compound & symmetry & system & method & remark & result \\
\hline
ordered Cs₀.₅Rb₀.₅BrF & I4mm & external pressure of 3 GPa & B3LYP+SOC & - & computed band gap 3.87 eV \\
ScWF₆ (scandium tungsten fluoride) & Fm3̄m & - & r²SCAN & - & formation energy -3.01 eV/atom \\
OsRuFe₂P₈ (osmium ruthenium iron phosphide) & C2/m & uniaxial strain ∥ [001]: -1% & HSE & - & lowest optical phonon at the zone centre (negative if imaginary) 129.8 cm⁻¹ \\
Cs2PbMnBr6 & P-3m1 & - & HSE & - & density 4.222 g/cm³; mean distance to the nearest neighbour 2.969 Å; lattice constant a 7.915 Å; lattice constant c 7.304 Å; mean distance from the Pb site to its 6 nearest neighbours 3.014 Å \\
half-Heusler HfIrSb & F-43m & - & r²SCAN & - & hole mass (harmonic mean over directions) 0.286 m_e; shear modulus (Hill average) 79.37 GPa; Young's modulus (Hill average) 206.3 GPa; elastic constant C11 269.0 GPa; elastic constant C12 123.1 GPa \\
RhCu₂In intermetallic & P4/mmm & +2.4% uniaxial deformation along [001], cell otherwise fixed & TM & - & density of states within about 0.2 eV of the Fermi level 0.244 states/eV per atom; mean Fermi velocity 6.709 10⁵ m/s; energy relative to the unstrained cell 4.183 meV/atom; uniaxial stress, positive in tension 5.076 GPa \\
Sc₂AgSn intermetallic & Fm3̄m & - & r2SCAN-L & - & volume 21.1 Å³/atom \\
In7P5Sb2 & R3m & - & HISS & - & computed band gap 0.39 eV \\
ordered Mg₀.₂₅Zn₀.₂₅Cd₀.₅S₀.₂₅Te₀.₇₅ & Pm & - & GGA-PBEsol & - & hole mass (harmonic mean over directions) 0.224 m_e; shear modulus (Hill average) 16.03 GPa; Young's modulus (Hill average) 42.96 GPa; highest zone-centre vibration of the computed cell 316.5 cm⁻¹; energy of mixing from MgZn3STe3 and MgCd3STe3 in the Pm structure 3.492 meV/atom; Poisson's ratio (Hill average) 0.340 \\
CdHgZn2S4 & P-42m & - & GW (G0W0 from PBEsol) & - & computed band gap 1.73 eV \\
Mg4IrCu & I422 & - & r2SCAN+SOC & - & volume 18.0 Å³/atom \\
Cl1 H6 I1 O2 & R3m & - & PET-MAD-S 1.6+D3(BJ) (machine-learned potential) & - & lowest optical phonon at the zone centre (negative if imaginary) 68.96 cm⁻¹ \\
ordered Cd₀.₆Zn₀.₄Se₀.₆S₀.₂Te₀.₂ & Cm & uniaxial strain ∥ [010]: +2% & HSE & without LO-TO splitting & highest zone-center phonon 294 cm-1 \\
FrKCl₂ (francium potassium chloride) & R3̄m & - & r2SCAN+D3(BJ) & - & static dielectric constant 5.2 \\
ScFe₄Au intermetallic & F4̄3m & - & r2SCAN+rVV10 & - & computed band gap 0.00 eV \\
Ni₂SnPbO₆ (nickel tin lead oxide) & R3 & - & r²SCAN & doubtful: two programs disagree under PBEsol & energy of mixing from NiSnO3 and NiPbO3 in the R-3 structure 20.10 meV/atom \\
NbNiSn intermetallic & F4̄3m & external pressure of 4.5 GPa & r²SCAN & without LO-TO splitting & highest zone-center phonon 231 cm-1 \\
ordered Cd₀.₄Zn₀.₆S₀.₄Se₀.₆ & R3m & - & r²SCAN & - & lattice constant a 4.050 Å; lattice constant c 50.15 Å; density 5.050 g/cm³; mean distance to the nearest neighbour 2.442 Å \\
In2Ga2P3As & P-4m2 & - & GFN1-xTB (tight binding) & without LO-TO splitting & highest zone-center phonon 352 cm-1 \\
C2 Si1 Ti1 W2 & Cm & - & GGA-PBEsol & - & formation energy -0.06 eV/atom \\
SrPt₃P (strontium platinum phosphide) & I4mm & - & GGA-PBEsol & without LO-TO splitting & highest zone-center phonon 407 cm-1 \\
Cd2 In1 Na1 S1 Se3 & Cm & - & r2SCAN+rVV10 & - & computed smallest direct gap 1.520 eV \\
La₄CuIn₃ intermetallic & Pmm2 & - & PET-OMat-S (machine-learned potential) & - & volume 31.1 Å³/atom \\
Fe1 Ge1 K2 Te4 & I4̄2m & - & SevenNet-l3i5+D3(BJ) (machine-learned potential) & - & lowest optical phonon at the zone centre (negative if imaginary) 37.72 cm⁻¹ \\
C1 Ge4 Si3 & Pm & - & GFN1-xTB (tight binding) & doubtful: it relaxed to a cell whose proportions differ from the given one's by over 8% & volume 20.5 Å³/atom \\
ZrInGa2 & I-4m2 & on the lattice of ZrInAl2 & rev-vdW-DF2 & - & computed band gap 0.00 eV \\
HfWPt₄ intermetallic & Pmmm & - & vdW-DF-cx & - & volume 15.8 Å³/atom \\
ordered AlP₀.₅As₀.₅ & Pmc2₁ & same cell size and shape as Al₂PSb & HSE & - & computed band gap 2.32 eV \\
ordered W₀.₅Mo₀.₅Si₀.₅Ge₁.₅ & Cm & - & HISS+SOC & - & density of states within about 0.2 eV of the Fermi level 0.064 states/eV per atom \\
SrMoF₆ (strontium molybdenum fluoride) & I4/m & uniaxial strain ∥ [110]: +2% & HSE & - & magnetic moment 0.25 μB/atom \\
Ba₂CuNiO₄ (barium copper nickel oxide) & C2/m & (001) plane strained biaxially by -3% & optB88-vdW & - & magnetic moment 0.12 μB/atom \\
Zn4AsPN6 & Cm & -1% biaxial strain in the (010) plane & r²SCAN & - & energy relative to the unstrained cell 2.440 meV/atom; mean in-plane stress, positive in tension -3.594 GPa \\